First-principles data

silicon-doped wurtzite Al0.75Sc0.25N (6.25% of the cation sites) with 2.08% compensating cation vacancies, fully relaxed Al32Sc12Si3N48 supercell, one special quasi-random structure by r2SCAN => ε_11^S (static, ⊥ c) 9.29, κ_33 (static, fixed strain) 12.24
L10 PdZn (P4/mmm) by r2SCAN (remark: not checked against measurements) => square of the intraband plasma energy along the a axis 40.7 eV², (ħω_p,c)² 84.2 eV²
hcp Ru asymmetric 70° GB (10 -6 -4 1)/(8 -6 -2 -9) with interstitial C, site ranked 9 of 94 by stability with a machine-learned interatomic potential (1 = most stable), 0.99 solute atoms/nm² by LAK + Landauer transport (remark: the same calculation in r2SCAN missed its lab check on pure metals' clean boundaries) => solute contribution to the specific grain boundary resistance 0.012 fΩ m², specific resistance 0.777 fΩ m², mean probability of electron backscattering into the (10 -6 -4 1) grain for incidence from that grain 52.3 %, mean probability of electron backscattering into the (8 -6 -2 -9) grain for incidence from that grain 58.0 %, ballistic Landauer conductance per unit area 0.7090 ×10¹⁵ S/m²
dried amorphous SiO2 surface with strained, exposed Si and a free OH density of 1.4 nm⁻², C atom (in CH3O3S; bonded to 3 H and S) of reacted MeSO3H (split into CH3O3S (on Si) and H (on O)), at a coverage of 0.69/nm² by r2SCAN ΔSCF on r2SCAN+rVV10 geometries (remark: not checked against measurements; one small patch, and a learned potential made the glass; the surface is metastable, as it has a lower form; other products may be lower) => C 1s BE shift relative to C coordinated to 3 H and one S in methanesulfonic acid (MSA) vapor 0.08 eV, initial-state part of the C 1s shift (relative to C bonded to 3 H and S in gaseous MeSO3H) 0.71 eV, final-state (screening) part of the C 1s shift (relative to C bonded to 3 H and S in gaseous MeSO3H) -0.63 eV
α-AlF3(01-12) with a single AlF3 ad-unit, ligand transfer F* + SiCl4 → Cl* + SiFCl3, which hands Cl to the added Al atom (originally bonded to 5 F), 1.92 nm^2 surface supercell by HSE06-D3(BJ)//r2SCAN+rVV10 (remark: r2SCAN+rVV10 missed its lab check on barriers; a higher saddle may lie on the way; the barrier may be largely the molecule's release from another site; the product has a lower form) => effective barrier including desorption, defined as the largest rise from any state to a later state 1.36 eV
the gas-phase reaction InMe2(NEt2) → InMe2 + NEt2 by ωB97M-V//PBE0-D3(BJ) (remark: not checked against measurements) => enthalpy of bond dissociation at 298 K 259.5 kJ mol⁻¹, ΔG_r at 298 K and 1 bar 203 kJ mol⁻¹, ΔG_r at 500 K and 1 bar 163 kJ mol⁻¹, ΔG_r at 700 K and 1 bar 123 kJ mol⁻¹
a shorted capacitor of tetragonal (P4mm) BaTiO3 (001) between Pt(001) electrodes, 17 cation planes thick, ending in TiO2, at -1% biaxial strain, fcc Pt strained to fit the film, abrupt single-domain model by PBEsol with a finer k-mesh on r2SCAN+rVV10 geometries (remark: the same calculation in r2SCAN+rVV10 missed its lab check; sensitive to the k-mesh; carriers spilled into the film in r2SCAN+rVV10, so barriers and fields reflect a pinned band edge, not the interface; includes any change in the interface's bonding) => change in electron Schottky barrier height on polarization reversal (P away from minus toward the electrode) 0.57 eV
polar orthorhombic (Pca21) HfO2, (001)-oriented layer strained biaxially by +3%, whole-crystal polarization flip where former spacer layers turn polar and former polar layers turn into spacers by PBEsol (remark: not checked against measurements) => ferroelectric switching barrier 51.0 meV per formula unit, spontaneous polarisation along c, taken as half the switched charge 42.1 μC/cm2